{"formula": "pristine copper (111) substrate", "case": "surface Cu atom (bonded to 9 Cu, and to B of the adsorbate; level with the adsorbate-free surface's top heavy atom; one of 2 alike) beside the adsorbed product of the step BCl3 → BCl2* + Cl*, coverage 1.14 per nm²", "xc": "RPBE ΔSCF on r²SCAN+rVV10 geometries", "remark": "its lab check passed, but had no case like this; the product may have lower forms", "Cu 2p3/2 BE (vs. EF, one-point calibration to experiment) [eV]": 932.95, "XPS chemical shift of Cu 2p3/2 from the substrate component [eV]": 0.14}
{"formula": "wurtzite AlN with Ca on 16.7% of the cation sites and Zr on 16.7% of the cation sites", "case": "(0001) film at +1% biaxial strain, one quasi-random Al32Ca8Zr8N48 cell, uniform polarization reversal through the layered hexagonal structure", "xc": "HSE06 on r²SCAN+rVV10 geometries", "remark": "not checked against measurements", "barrier height for polarization switching [meV per formula unit]": 248.9}
{"formula": "titanium diboride", "sg": "P6/mmm", "case": "Re diffusion by exchange with a vacancy, on Ti's site, paired with a vacancy of Ti", "xc": "optB86b-vdW on r²SCAN geometries", "remark": "not checked against measurements; may not be converged with the cell's size", "solute–vacancy binding energy (positive = attractive) [eV]": 0.79}
{"formula": "a-In-Ga-O (cation ratio In:Ga = 2:1)", "case": "O atom (bonded to 4 In; 4.00 Å from the defect) at interstitial H (charge +1; as a hydroxyl; nearest metals In at 2.4 Å, In at 2.4 Å, In at 3.0 Å, Ga at 3.1 Å and Ga at 3.1 Å)", "xc": "HSE06 on r²SCAN geometries", "remark": "such values missed their lab check; a learned potential made the glass", "¹⁷O QCC (C_Q) [MHz]": 3.53}
{"formula": "amorphous indium gallium zinc oxide with an atomic ratio of In:Ga:Zn = 2:3:1", "case": "O atom (neighbours Ga at 1.82 Å (which has 4 O), In at 2.05 Å (5 O), In at 2.15 Å (6 O); 1.91 Å from the defect) at an O vacancy (charge +2; the missing O was bonded to 2 In, 1 Ga and 1 Zn; nearest metals In at 2.3 Å, In at 2.6 Å, Zn at 2.7 Å, Ga at 2.7 Å and In at 3.4 Å)", "xc": "LAK ΔSCF on r²SCAN geometries", "remark": "not checked against measurements; a learned potential made the glass; without the cell's charged background, about 0.2 eV higher per unit of positive charge", "O 1s core-level binding energy shift relative to the O average in the defect-free film [eV]": 0.79}
{"formula": "baddeleyite-type hafnium oxide", "case": "(In_Hf–Cu_i) defect complex, charge +2, atom: O with 1 Cu at 1.82 Å, 2 Hf at 2.15 to 2.22 Å and 1 In at 2.27 Å, 1.8 Å from the defect", "xc": "HSE06 ΔSCF on r²SCAN geometries", "remark": "such values missed their lab check", "O 1s core-level shift relative to the same site in the perfect crystal [eV]": 1.24, "O 1s core-level binding energy shift relative to the average over O sites in the perfect crystal [eV]": 0.98}
{"formula": "amorphous indium gallium zinc oxide with an atomic ratio of In:Ga:Zn = 3:1:2", "case": "In atom (with a share of the trapped electrons; neighbours O at 2.08, 2.14, 2.19, 2.29 and 2.43 Å; nearest metal Ga at 2.85 Å; 2.31 Å from the defect) at an O vacancy (charge 0; the missing O was bonded to 3 In and 1 Ga; nearest metals In at 1.5 Å, Ga at 1.8 Å, In at 2.3 Å, In at 2.4 Å and Zn at 3.0 Å)", "xc": "DFT-r2SCAN", "remark": "a learned potential made the glass; it may ionize in a larger cell", "change in atomic-sphere s occupancy Δns (same atom, with the defect minus without)": 0.05}
{"formula": "magnesium-doped Hf0.75Zr0.25O2 in the polar Pca2_1 phase, Mg on 6.25% of cation sites with compensating V_O on 3.12% of O sites", "case": "stress-free, one quasi-random Hf23Zr7Mg2O62 cell, uniform polarization reversal with oxygen crossing the cation planes, through Pbcm", "xc": "DFT-PBEsol", "remark": "the same calculation in r2SCAN+rVV10 missed its lab check; real films switch at far lower fields", "intrinsic coercive field from the maximum slope of the switching path, forward [MV/cm]": 21.4, "homogeneous-switching coercive field from the path's steepest slope, backward [MV/cm]": 16.4}
{"formula": "adsorbed AlH(CH3)2Cl on Al/Ru-terminated RuAl(110)", "xc": "rev-vdW-DF2", "remark": "some starts fell apart, so it may be short-lived", "net adsorbate charge (Bader partitioning of the electron density) [e]": -0.48, "ΔΦ_ads at an area of 1.01 nm² per adsorbate [eV]": -0.25, "highest unscaled harmonic adsorbate frequency ω_max [cm-1]": 3024}
{"formula": "alpha-alumina", "case": "(Zn_Al–Zr_Al) defect complex, charge +1, spin 1/2, about C1 symmetry, nucleus: Zn with 5 O at 1.88 to 2.23 Å, part of the defect, 2.41 Å from the atom with the most spin", "xc": "DD-PBE0 on HSE06 geometries", "remark": "the isotropic part lacks core polarization", "⁶⁷Zn Fermi contact parameter a [MHz]": -17.5, "Zn-67 anisotropic HFCC A_dip (A∥ = A_iso + 2A_dip) [MHz]": 2.76}
{"formula": "β-Si3N4(0001) with 6.0 F and 6.0 NH per nm²", "case": "Hf atom (bonded to 4 F, and to F of the surface) of intact adsorbed HfF4, coverage 0.67 per nm²", "xc": "r²SCAN ΔSCF on r²SCAN+rVV10 geometries", "remark": "not checked against measurements; less sure for a transition metal in a compound", "ΔEB(Hf 4f7/2) relative to Hf bound to 4 F in HfF4(g) [eV]": -1.42, "Hf 4f7/2 XPS shift due to initial-state effects, relative to Hf with 4 bonded F neighbors in HfF4 vapor [eV]": -0.39, "Hf 4f7/2 core-level shift minus its initial-state part, relative to Hf bonded to 4 F in gas-phase HfF4 [eV]": -1.03}
{"formula": "substitutional Au on the Ni site in amorphous Ni50Ta50", "case": "mean over sites", "xc": "RPBE on r²SCAN geometries", "remark": "not checked against measurements; a learned potential made the glass; only 2 sites gave a value", "site-substitution energy against elemental bulk Au and Ni [eV]": 0.79}
{"formula": "amorphous Ga2O3", "case": "O atom (bonded to 3 Ga; 3.39 Å from the defect) at interstitial H (charge -1; as a hydroxyl; nearest metals Ga at 2.4 Å, Ga at 2.5 Å, Ga at 2.8 Å, Ga at 3.0 Å and Ga at 3.0 Å)", "xc": "HSE06 on r²SCAN geometries", "remark": "such values missed their lab check; a learned potential made the glass; metals trap two of the electrons; includes a lasting rearrangement of the glass", "¹⁷O QCC (C_Q) [MHz]": 5.06}
{"formula": "amorphous indium gallium zinc oxide with an atomic ratio of In:Ga:Zn = 1:1:4", "case": "Zn atom (bonded to 4 O; 3.40 Å from the defect) at an O vacancy holding one H (charge +1; as H on metal; the missing O was bonded to 2 Ga and 2 Zn; nearest metals Ga at 1.8 Å, Ga at 1.9 Å, Zn at 2.5 Å, Zn at 2.7 Å and Zn at 3.3 Å)", "xc": "HSE06 on r²SCAN geometries", "remark": "such values missed their lab check; a learned potential made the glass; includes a lasting rearrangement of the glass", "electric quadrupole interaction constant C_Q(⁶⁷Zn) [MHz]": 14.0}
{"formula": "interstitial N near the interface of amorphous HfO2 on amorphous In3GaZn2O8", "case": "0.6 Å into the amorphous In3GaZn2O8 from interface 2, bonded to 2 O at charge +3, bonded to 2 Hf + 1 In + 1 O at charge -1, Fermi level at the VBM of amorphous In3GaZn2O8, against N2 molecules", "xc": "HISS", "remark": "one site in one model; includes a wider rearrangement of the stack; not converged with the cell's size; not checked against measurements", "formation energy, charge state +3 [eV]": -3.04, "formation energy, charge state +2 [eV]": -1.40, "formation energy, charge state +1 [eV]": 0.99}
{"formula": "oxidation of the Ge–Si bond in the SiGe cluster model GeH2F-SiH3 by HO2⁻ in water", "case": "3 further explicit waters, etchant at 1 mol/L, multistep oxidation", "xc": "PBE0-D3(BJ)/SMD//B3LYP-D4", "remark": "this method missed its lab check", "relative Gibbs energy of intermediate 1 (adduct, 25 °C, separated reactants = 0) [kJ mol⁻¹]": 19.1, "relative free energy of the second intermediate (reference: separated reactants), bond not yet broken, 25 °C [kJ mol⁻¹]": -1.6, "free energy of the third intermediate referenced to infinitely separated reactants (bond cleaved, no new group in its place) at 25 °C [kJ mol⁻¹]": 5.4, "Gibbs energy of the fourth transition state relative to the separated reactants (Ge-O forms and O-O breaks, 25 °C) [kJ/mol]": 33.9, "G_rel of the product complex (25 °C, reference: infinitely separated reactants) [kJ mol⁻¹]": -446.1}